DFT (PBE) run on orthorhombic AlGa2P2Sb in #44, at the lattice parameters of Ga2AlAs2Sb finished: calculated band gap = 0.3 eV
DFT (PBE) run on rhombohedral AsCd2Cl in #160, -1.2% biaxial strain parallel to (0001) finished: calculated band gap = 0.0 eV